Computed values

r²SCAN run on Ba-La compound Ba3La [Cmmm] (remark: doubtful) finished: mean carrier speed at the Fermi energy = 2.526 10⁵ m/s